Computed values

1. tetragonal RuO2(100) on a cubic CeO2(110) substrate: r2SCAN+rVV10 with HSE06 band edges (remark: this method failed a lab check: a barrier's change between two metals on one substrate) n-type SBH 1.27 eV, p-type SBH 2.21 eV